Calculated properties

PBE run on K4Sb2O5 in Amm2, -3.6% uniaxial strain along [001], other dimensions held (remark: doubtful) finished: ΔE vs. the undeformed cell = 4.398 meV/atom
LDA run on Ge₂SSe, 2D sheet, biaxial strain ε∥ = -1.2% finished: ΔE vs. the undeformed cell = 2.659 meV/atom, mean in-plane 2D stress (positive = tensile) = -0.957 N/m